Computed values

At the one-shot HSE06 on r²SCAN+rVV10 orbitals and geometries level, a free-standing Hf₀.₅Zr₀.₅O₂ slab (parent phase: polar orthorhombic Pca21, orientation: (101), cation layers: 8) (polar c axis, alternating Hf and Zr planes, under +3% biaxial strain, clean surfaces) (remark: not checked against measurements) shows an energy of the equally strained crystal that it was cut from relative to the bulk monoclinic (P21/c) phase without strain of 127.4 meV per cation.

According to LDA on r²SCAN+rVV10 geometries, a substrate-free HfO₂ film 5 cation layers thick, cut parallel to the (111) plane of the cubic Fm-3m crystal (at -1.5% biaxial strain, bare, held to its symmetry) (remark: not checked against measurements) has an energy of the equally strained crystal that it was cut from relative to the bulk monoclinic (P21/c) phase without strain of 166.2 meV per cation.

At the r²SCAN+rVV10 level, a free-standing (010) film of 6 cation layers cut from antipolar orthorhombic (Pbca) ZrO2 (indexed on a 10.1 × 5.3 × 5.1 Å cell, at +3% biaxial strain, bare) (remark: not checked against measurements) shows an energy of the equally strained crystal that it was cut from relative to the bulk monoclinic (P21/c) phase without strain of 96.1 meV per cation.